DFT results

At the HISS + transition-state theory with r2SCAN prefactors level, an interstitial H2 molecule in amorphous InGaZnO4 (cooled at 270 K/ps) (mean over sites beside voids) (remark: a learned potential made the glass; not checked against measurements) shows a log10 of the lowest-barrier hop rate per second for H2 migration, charge 0, at 100 °C of 2.7, a log10 of the lowest-barrier hop rate per second for H2 migration, charge 0, at 250 °C of 5.4 and a log10 of the lowest-barrier hop rate per second for H2 migration, charge 0, at 400 °C of 7.0.

According to HISS + transition-state theory with r2SCAN prefactors, an O vacancy in amorphous In-Zn oxide (In:Zn = 1:1) (mean over sites) (remark: a learned potential made the glass; not checked against measurements) has a base-10 logarithm of the transition-state-theory rate (per second) for the lowest-barrier vacancy hop, q = +2, 100 °C of 4.2, a base-10 logarithm of the transition-state-theory rate (per second) for the lowest-barrier vacancy hop, q = +2, 250 °C of 6.5 and a base-10 logarithm of the transition-state-theory rate (per second) for the lowest-barrier vacancy hop, q = +2, 400 °C of 8.0.

According to DD-PBE0 + transition-state theory with r2SCAN prefactors, an O vacancy with two H inside, in amorphous InGaZnO (cation ratio In:Ga:Zn = 1:4:1) (site average) (remark: a learned potential made the glass; not checked against measurements) has a lg of the lowest-barrier 2 metal–H → metal–H + hydroxyl rate in s⁻¹, 0 charge state, 100 °C of -1.3, a lg of the lowest-barrier 2 metal–H → metal–H + hydroxyl rate in s⁻¹, 0 charge state, 250 °C of 2.8 and a lg of the lowest-barrier 2 metal–H → metal–H + hydroxyl rate in s⁻¹, 0 charge state, 400 °C of 5.1.

At the r2SCAN + transition-state theory level, an O vacancy with two H inside, in amorphous GaZnO (cation ratio Ga:Zn = 5:1) (site average) (remark: a learned potential made the glass; not checked against measurements) shows a log10 hop frequency per second over the lowest barrier taking two H bonded to metals to H2, charge 0, 100 °C of -5.1, a log10 hop frequency per second over the lowest barrier taking two H bonded to metals to H2, charge 0, 250 °C of 0.1 and a log10 hop frequency per second over the lowest barrier taking two H bonded to metals to H2, charge 0, 400 °C of 3.0.